Computed values

Crystal  Symmetry  Theory  Result
monoclinic Y2VO5  C2/c, No. 15  r2SCAN+U, with HSE06's ε∞  highest vibration at Γ, with the longitudinal shift 880 cm⁻¹; largest principal refractive index 2.00
CuB4O7  Cmcm  r2SCAN+U, with HSE06's ε∞  highest vibration at Γ, with the longitudinal shift 1329 cm⁻¹; static birefringence 0.099
MgFeCr4O8  F-43m  r2SCAN+U, with HSE06's ε∞  highest vibration at Γ, with the longitudinal shift 726 cm⁻¹
monoclinic Ge2VO6  C2/c, No. 15  r2SCAN+U, with HSE06's ε∞  highest vibration at Γ, with the longitudinal shift 1002 cm⁻¹; largest principal refractive index 1.99
KCaV2F9  C2221  r2SCAN+U, with PBEsol+U's ε∞  highest vibration at Γ, with the longitudinal shift 651 cm⁻¹
wolframite-type MnMoO4  P2/c  r2SCAN+U+rVV10, with HSE06's ε∞  highest vibration at Γ, with the longitudinal shift 872 cm⁻¹; total width of the hyperbolic ranges 563 cm⁻¹
tetragonal NiSb2O4  P4_2/mbc, No. 135  r2SCAN, with HSE06's ε∞  highest vibration at Γ, with the longitudinal shift 737 cm⁻¹
orthorhombic Sr2Fe2O5  Ima2, No. 46  r2SCAN+U+rVV10, with HSE06's ε∞  highest vibration at Γ, with the longitudinal shift 722 cm⁻¹
monoclinic Mn2O(BO3)  P2_1/c, No. 14  r2SCAN+U, with HSE06's ε∞  highest vibration at Γ, with the longitudinal shift 1406 cm⁻¹; polar coupling factor 1/ε∞ − 1/ε0 0.153
Sr3Fe2O5  Immm  r2SCAN+U, with HSE06's ε∞  highest vibration at Γ, with the longitudinal shift 651 cm⁻¹; static birefringence 0.247
monoclinic Mn5O8  C2/m, No. 12  r2SCAN, with HSE06's ε∞  highest vibration at Γ, with the longitudinal shift 722 cm⁻¹; static birefringence 0.643
triclinic Fe11O12  P-1, No. 2  r2SCAN+U, with HSE06's ε∞  highest vibration at Γ, with the longitudinal shift 607 cm⁻¹; largest principal refractive index 2.50
monoclinic AgFeMo2O8  P2/c, No. 13  r2SCAN+U, with HSE06's ε∞  highest vibration at Γ, with the longitudinal shift 940 cm⁻¹; largest principal refractive index 2.45
VO  Pmmn  r2SCAN, with HSE06's ε∞  highest vibration at Γ, with the longitudinal shift 645 cm⁻¹
monoclinic NaV2O4  C2/c, No. 15  r2SCAN+U, with HSE06's ε∞  highest vibration at Γ, with the longitudinal shift 692 cm⁻¹; largest principal refractive index 3.89
HfVO4  C2/m  r2SCAN+U, with HSE06's ε∞  highest vibration at Γ, with the longitudinal shift 1029 cm⁻¹; largest principal refractive index 2.10